Simulation summary

[r2SCAN] ferroelectric TaLiO3 (space group #161), sodium incorporated on the tantalum sublattice (NaTa) (remark: this charge state isn't settled): distance between Na and its nearest neighbor O in the +4 charge state = 2.16 angstrom, Δr(Na) from the lattice site, q = +4 = 0.78 angstrom, distance between Na and its nearest neighbor O in the +3 charge state = 2.09 angstrom, Δr(Na) from the lattice site, q = +3 = 0.74 angstrom, distance between Na and its nearest neighbor O in the -1 charge state = 2.06 angstrom, Δr(Na) from the lattice site, q = -1 = 0.42 angstrom
[DD-RSH-CAM] MgO, sodium interstitial (Na_i) (remark: this charge state isn't settled): distance between Na and its nearest neighbor O in the +1 charge state = 1.95 angstrom, distance between Na and its nearest neighbor O in the 0 charge state = 1.96 angstrom
[DD-RSH-CAM] β-Ga2O3 (space group C2/m), Na on Ga's site, on the 4i site with 6 O neighbours at a mean 1.99 Å: distance between Na and its nearest neighbor O in the +1 charge state = 2.16 angstrom, Δr(Na) from the lattice site, q = +1 = 0.15 angstrom, distance between Na and its nearest neighbor O in the -1 charge state = 2.12 angstrom, Δr(Na) from the lattice site, q = -1 = 0.07 angstrom, distance between Na and its nearest neighbor O in the -2 charge state = 2.12 angstrom, Δr(Na) from the lattice site, q = -2 = 0.03 angstrom
[HSE06] anatase TiO2 (space group I41/amd), Na on Ti's site (remark: this charge state isn't settled): distance between Na and its nearest neighbor O in the -3 charge state = 2.11 angstrom, Δr(Na) from the lattice site, q = -3 = 0.00 angstrom
[HSE06] ZrO2 (space group Pca21), interstitial Na (remark: this charge state isn't settled): distance between Na and its nearest neighbor O in the +1 charge state = 2.01 angstrom, distance between Na and its nearest neighbor O in the -1 charge state = 2.02 angstrom